DFT results

[r²SCAN] La₂MnRh₄B₄ (lanthanum manganese rhodium boride) (#12): average nearest-neighbor distance around Mn (CN = 4) = 2.142 Å, average nearest-neighbor distance around Rh (CN = 4) = 2.164 Å